Calculated properties

Formula  Symmetry  System  measured  Theory  Calculated band gap Eg [eV]
W₂TiSiC₄  P3m1  -  -  optPBE-vdW  0.00
NbVO5  P21/m  -  -  HSE06 hybrid DFT  3.53
BeZnS₂  Pmn2₁  (010) facet, 21.7 Å thick  -  WC  2.75
Al₂B₄As₃PSb₂  Cm  -  -  HSE06 hybrid DFT  1.13
CoCu2  P-6m2  (11-20) surface, 7.4 Å film  -  r2SCAN meta-GGA  0.00
Li3MgRh4Zn4  Cm  -  -  HSE06 hybrid DFT  0.00
AgBi₂O₃F  P2₁/m  (010) facet, 8.9 Å thick  -  r2SCAN+D4  2.09
HfPd₂Sn  -  (110)-oriented film, t ≈ 9 Å, outermost Hf atoms replaced with Zr  -  HSEsol  0.00
PbSnS₃  Pnma  (010) facet, 7.8 Å thick  bulk PbSnS3 (orthorhombic, Pnma): band gap = 1.05 eV  HSE06 hybrid DFT  3.07
BaGe₂  P6/mmm  -  BaGe2 (orthorhombic, Pnma): band gap = 1.0 eV  DFT (PBEsol)  0.00
YZrP₂  R3̄m  -  -  HSE06 hybrid DFT  0.00
NaSnF₂Cl  P2₁/m  (010) facet, 9.9 Å thick  -  HISS  5.17